First-principles data

Crystal & System & Method & Remark & Result \\
\hline
the aqueous cleavage of the Si-O bond of Si(CH3)(OH)2-OSiH3 (a cluster model of a low-k organosilicate) by HF with H3O⁺ & 3 further explicit waters, etchant at 1 mol/L, its parts already together, an alternative to the lowest path found, associative path & PBE0-D3(BJ)/SMD//B3LYP-D4 & this method missed its lab check & activation free energy at 25 °C (largest rise from the reactants or any earlier minimum) 67.0 kJ mol⁻¹ \\
the aqueous cleavage of the Si-O bond of SiF3-OSi(OH)3 (a cluster model of SiO2) by HF2⁻ with NH4⁺ & 3 further explicit waters, etchant at 1 mol/L, its parts already together, associative path & LC-ωPBE-D3(BJ)/SMD//B3LYP-D4 & this method missed its lab check & activation free energy at 25 °C (largest rise from the reactants or any earlier minimum) 23.8 kJ mol⁻¹; base-10 logarithm of the per-bond Eyring rate in s⁻¹ at 25 °C and a pre-associated etchant concentration of 1 mol L⁻¹ 8.6 \\
aqueous-phase hydrolysis of the Si-O linkage by H$_3$O⁺ in the SiF$_3$-OSiH$_3$ cluster representing SiO$_2$ & 3 added explicit waters, c(etchant) = 1 mol/L, along the associative path & PBE0-D3(BJ)/SMD//B3LYP-D4 & this method missed its lab check; probably too high, as the hydronium must stay beside the bond & activation free energy at 25 °C (largest rise from the reactants or any earlier minimum) 65.9 kJ mol⁻¹; base-10 logarithm of the per-bond Eyring rate in s⁻¹ at 25 °C and an etchant concentration of 1 mol L⁻¹ 1.2 \\
reaction in water in which H$_2$O$_2$, acting with the H$_3$O⁺ cation, oxidizes the Ga–P bond of Ga(OH)$_2$(H$_2$O)-PH$_2$ (a molecular model of GaP) & multi-step oxidation pathway, 3 extra explicit waters, 1 mol L⁻¹ pre-associated etchant & LC-ωPBE-D3(BJ)/SMD//B3LYP-D4 & this method missed its lab check; the metal has fewer neighbors than in many solids, so may react far more easily than its film; the metal may hold too few waters; ωB97M-V's barriers on metals are below measured ones & activation free energy at 25 °C (largest rise from the reactants or any earlier minimum) 128.5 kJ mol⁻¹; base-10 logarithm of the per-bond Eyring rate in s⁻¹ at 25 °C and a pre-associated etchant concentration of 1 mol L⁻¹ -9.7 \\
OH⁻-induced rupture of the Si–Si bond in the model SiGe cluster SiH(GeH$_3$)$_2$-SiH$_3$ in water & 3 added explicit waters, c(etchant) = 1 mol/L, along the associative path & PBE0-D3(BJ)/SMD//B3LYP-D4 & this method missed its lab check & activation free energy at 25 °C (largest rise from the reactants or any earlier minimum) 68.6 kJ mol⁻¹; base-10 logarithm of the per-bond Eyring rate in s⁻¹ at 25 °C and an etchant concentration of 1 mol L⁻¹ 0.8 \\
aqueous oxidation of the Si-Si bond of Si(SiH3)2(OH)-SiH3 (a cluster model of silicon) by peracetic acid with HF & 3 further explicit waters, etchant at 1 mol/L, its parts already together, an alternative to the lowest path found, one-step oxidation & LC-ωPBE-D3(BJ)/SMD//B3LYP-D4 & this method missed its lab check & activation free energy at 25 °C (largest rise from the reactants or any earlier minimum) 108.1 kJ mol⁻¹ \\
the aqueous cleavage of the Si-O bond of Si(OH)3-OSiH3 (a cluster model of SiO2) by H2PO4⁻ & 3 further explicit waters, etchant at 1 mol/L, an alternative to the lowest path found, associative path & LC-ωPBE-D3(BJ)/SMD//B3LYP-D4 & this method missed its lab check & activation free energy at 25 °C (largest rise from the reactants or any earlier minimum) 60.5 kJ mol⁻¹ \\
the aqueous cleavage of the Si-O bond of SiH(OH)2-OSiH3 (a cluster model of hydrogen silsesquioxane) by water & 3 further explicit waters, in pure water, associative path & ωB97M-V/SMD//B3LYP-D4 & this method missed its lab check & activation free energy at 25 °C (largest rise from the reactants or any earlier minimum) 82.9 kJ mol⁻¹; log10 of the Eyring rate constant per bond (s⁻¹) in pure water at 25 °C -1.7 \\
the aqueous cleavage of the Si-O bond of Si(CH2SiH3)(OH)2-OSiH3 (a cluster model of a low-k film or a silane's monolayer) by HF & 3 further explicit waters, etchant at 1 mol/L, associative path & ωB97M-V/SMD//B3LYP-D4 & this method missed its lab check & activation free energy at 25 °C (largest rise from the reactants or any earlier minimum) 61.4 kJ mol⁻¹; base-10 logarithm of the per-bond Eyring rate in s⁻¹ at 25 °C and an etchant concentration of 1 mol L⁻¹ 2.0; per-bond log_10(k$_{TST}$/L mol⁻¹ s⁻¹) at 25 °C in the dilute limit 2.0 \\
aqueous Si–N bond cleavage in Si(NH$_2$)$_2$F-NHSiH$_3$ (Si3N4 cluster model) by H2O with the assistance of H$_3$PO$_4$ & 3 extra explicit H2O, [etchant] = 1 M, associative alternative to the lowest pathway found & r²SCAN-D4/SMD//B3LYP-D4 & this method missed its lab check; ωB97M-V's Si-N barriers are far below those from measured etch rates & activation free energy at 25 °C (largest rise from the reactants or any earlier minimum) 93.2 kJ mol⁻¹ \\
the aqueous cleavage of the Si-F bond of SiH2(SiH3)-F (a cluster model of silicon after a halogen's etch) by OH⁻ & 3 further explicit waters, etchant at 1 mol/L, associative path & ωB97M-V/C-PCM//B3LYP-D4 & this method missed its lab check; rough, as its top isn't a saddle & activation free energy at 25 °C (largest rise from the reactants or any earlier minimum) 40.7 kJ mol⁻¹; base-10 logarithm of the per-bond Eyring rate in s⁻¹ at 25 °C and an etchant concentration of 1 mol L⁻¹ 5.7 \\
reaction in which HF$_2$⁻ cleaves the Ge–N bond of Ge(OH)$_3$-NHGe(OH)$_3$, a model fragment of an oxidised germanium nitride surface, in an aqueous medium & 3 extra explicit H2O, [etchant] = 1 M, associative alternative to the lowest pathway found & r²SCAN-D4/SMD//B3LYP-D4 & this method missed its lab check & activation free energy at 25 °C (largest rise from the reactants or any earlier minimum) 27.8 kJ mol⁻¹ \\